{"compound": "3R-molybdenum sulfide selenide", "space_group": "#160", "system": "fluorine dopant on a sulfur site (FS), growth conditions giving the lowest defect formation energy", "method": "r2SCAN+rVV10 with HSE06 band edges", "formation energy (EF = Eg/2) [eV]": 1.42}
{"compound": "Ga₂ZnSiAs₄", "space_group": "#121", "system": "chromium dopant on a zinc site (CrZn), growth conditions giving the lowest defect formation energy", "method": "r2SCAN with HSE06 band edges", "formation energy (EF = Eg/2) [eV]": 1.05}
{"compound": "GaInCuAgTe₄", "space_group": "#82", "system": "vacancy on the indium sublattice (VIn), growth conditions giving the lowest defect formation energy", "method": "r2SCAN+rVV10 with HSE06 band edges", "formation energy (EF = Eg/2) [eV]": 1.33}
{"compound": "orthorhombic barium indate", "system": "vacancy on the barium sublattice (VBa), growth conditions giving the lowest defect formation energy", "method": "r2SCAN with HSE06 band edges", "remark": "further charges may be stable", "formation energy (EF = Eg/2) [eV]": 3.04}